Calculated properties

Task: estimate the harmonic transition-state theory on r2SCAN+rVV10//rev-vdW-DF2 result for AlH$_2$I* → AlHI* + H* on Mo(110) (remark: the same calculation in rev-vdW-DF2 missed its lab check on barriers).
Answer: log10 of the reaction probability per collision from the gas (300 °C) 0.0

Task: estimate the harmonic transition-state theory on optB88-vdW//rev-vdW-DF2 result for the reaction Ru(C6H6)(chd)* → Ru(cyclo[CCHCHCHCHCH])(chd)* + H* on Ru(0001) precovered with 3.8 CO per nm² (1.59 nm² cell, chd: 1,3-cyclohexadiene) (remark: the same calculation in rev-vdW-DF2 missed its lab check on clean surfaces' barriers; any barrier to entering the layer is left out).
Answer: log10 of the reaction probability per collision from the gas (300 °C, if the layer doesn't block it) 0.0

Task: estimate the harmonic transition-state theory on r2SCAN+rVV10//rev-vdW-DF2 result for the reaction Rh(acac)(CO)2* → Rh(acac)(CO)* + CO* on Rh(111) precovered with 23.5 B per nm² (1.57 nm² cell, acac: acetylacetonate) (remark: the same calculation in rev-vdW-DF2 missed its lab check on clean surfaces' barriers; the layer has a lower arrangement that the search missed; the surface itself rearranges; the search may have missed a lower arrangement of the layer; only an estimate, as no saddle converged; the slab's lower magnetic state isn't used; may be too fast, as any rise to the separated fragments isn't counted).
Answer: log10 of the reaction probability per collision from the gas (300 °C) 0.0